Computed values

r2SCAN+rVV10 predicts that a top Zn atom (originally bonded to 5 F) carrying 2 CH3 (the surface has 2 F fewer) on ZnF2(101) (1.32 nm² cell) (remark: a state may be metastable) has an atoms-in-molecules (AIM) Bader charge of Zn of 0.95 e, a total Bader charge of the ligands of -0.73 e, a Δz of the Zn atom (positive outward) of 1.17 angstrom, a bond length from the Zn atom to its nearest bonded surface atom of 2.31 angstrom and a number of bonds still linking the Zn atom to the surface of 1.